{"formula": "iron(II) iodide", "case": "2D sheet", "xc": "DFT (r2SCAN)", "electronic density of states near the Fermi level (within about 0.2 eV) [states/eV per atom]": 0.962, "near-EF spin polarization [%]": -100, "maximum atom-resolved spin moment [Bohr magnetons]": 3.519}